First-principles data

When the (010) surface plane of beta-gallium(III) selenide [Cc] (6.0 Å film) is calculated with r2SCAN+D3(BJ), the valence band maximum below the vacuum level is 5.88 eV.
We ran HSEsol on the (111) surface plane of cubic Cs2SnCl6 (cesium hexachlorostannate) [Fm-3m] (11.5 Å film) and found that its valence band maximum below the vacuum level is 7.80 eV.
When the (11-20) surface plane of trigonal Ag2LiCl2Br [P3m1] (3.8 Å film) is calculated with LAK, the valence band maximum below the vacuum level is 6.57 eV.
When a nanosheet of PdS2 (palladium disulfide) is calculated with r2SCAN, the valence band maximum below the vacuum level is 5.71 eV.